compound, system, functional, remark, "Zr 3d5/2 BE (vs. E_vac of the adsorbate-free surface, one-point calibration to experiment) [eV]"
hydroxylated m-ZrO2(-111) at a bridging OH coverage of 4.5 nm⁻², "surface Zr atom (bonded to 7 O, and to O of the adsorbate; 1.7 Å below the adsorbate-free surface's top heavy atom) beside intact adsorbed Si(OEt)4, surface coverage 0.75 nm⁻²", PBEsol ΔSCF on r2SCAN+rVV10 geometries, "its lab check passed, but had no case like this; its calibration, in a metal, may not carry over; a bond of the surface opens; less sure for a transition metal in a compound", 186.06